According to r²SCAN, Nb<sub>2</sub>Cr<sub>3</sub>Mo in R-3m (+0.5% isotropic strain within the (0001) plane) has a lowest zone-center optical phonon frequency (negative if imaginary) of 159.9 1/cm.